Ti2WAl(110) surface (Fm-3m, cubic), 4.5 Å thin film by AM05 -> work function 3.44 eV
tin arsenide (SnAs), thin (10-10)-oriented layer, thickness of about 10 Å, with substitution of the outermost As by Sb by GGA-PBEsol -> work function 4.50 eV
Pt3Au2, (0001) film, about 12 Å thick ({111} on the underlying cubic axes), with Pd for the outermost Pt by PBEsol+SOC (remark: doubtful) -> work function 5.39 eV
Mn2Fe3Al4(10-10) surface (P-3m1, trigonal), 7.1 Å thin film by HISS (remark: doubtful) -> work function 3.88 eV
NbMoSe4, neutral vacant Mo site (Va_Mo) in a sheet, 36 atoms per supercell by rMS-RPBEl -> work function 5.35 eV
Sc2W2C3 (C2/m), (001) surface, 5.2 Å film by HSE06 hybrid DFT -> work function 4.77 eV
LaZrTe3 (C2/m), (100) surface, 12.6 Å film by HSE12s -> work function 3.81 eV
LaYCo2(010) surface (Amm2, orthorhombic), 6.0 Å thin film by r2SCAN meta-GGA -> work function 3.09 eV
Hf2NbAg(110) surface (P4/mmm, tetragonal), 9.5 Å thin film by HSE06 hybrid DFT -> work function 4.18 eV
SrPtAl2Si(100) surface (I4mm, tetragonal), 10.5 Å thin film by GGA-PBEsol -> work function 3.93 eV
CaIrNiP2(100) surface (I-4m2, tetragonal), 5.9 Å thin film by r2SCAN meta-GGA -> work function 3.98 eV
Mg2In3(10-11) surface (R-3m, rhombohedral), 11.5 Å thin film by HISS -> work function 3.79 eV
Sc3S2(11-20) surface (R-3m, rhombohedral), 3.6 Å thin film by r2SCAN meta-GGA -> work function 3.10 eV
Ta5Sn(010) surface (Cmmm, orthorhombic), 6.8 Å thin film by HSE06 hybrid DFT -> work function 5.10 eV
LaAg2Zn2, (100) film, about 8 Å thick (on the ordered crystal's own axes), with Hg for the outermost Ag by GGA-PBEsol -> work function 3.71 eV
Mg3Ir2PdIn3, thin (10-10)-oriented layer, about 13 Å thick, orientation given in the ordered crystal's axes, with mercury in place of the outermost indium by GGA-PBEsol -> work function 4.23 eV
Ru3PtGeSi3(110) surface (P4mm, tetragonal), 4.2 Å thin film by r2SCAN meta-GGA -> work function 4.91 eV
Mg5In2Sn2(001) surface (C2/m, monoclinic), 6.2 Å thin film by HSE06 hybrid DFT -> work function 3.84 eV
ScNiAlN(100) surface (P4/nmm, tetragonal), 9.9 Å thin film by GGA-PBEsol -> work function 3.68 eV
ordered Hf0.5Zr0.375Ti0.125(110) surface (Pmn2_1, orthorhombic), 10.6 Å thin film by MVS -> work function 3.54 eV
TaMo2CN2(11-20) surface (P-6m2, hexagonal), 4.3 Å thin film by r2SCAN meta-GGA -> work function 4.17 eV
Sc5Ru4In(110) surface (P4/mmm, tetragonal), 9.1 Å thin film by r2SCAN meta-GGA -> work function 4.02 eV
CaAuInGa(110) surface (C2/m, monoclinic), 8.2 Å thin film by r2SCAN meta-GGA -> work function 3.04 eV
Sc4IrBi2(101) surface (I4/mcm, tetragonal), 12.3 Å thin film by SOGGA -> work function 3.61 eV